When PdInGa [F-43m] is calculated with r²SCAN, the volume is 19.6 Å³/atom. When monoclinic Sc7RhO12 [C2/c] is calculated with HSE, the volume is 11.7 Å³/atom. We ran r²SCAN on cubic Li3AcN2 [Ia-3] and found that its volume is 14.1 Å³/atom. We ran r²SCAN on La2Ni2Ga [Immm] and found that its volume is 20.5 Å³/atom.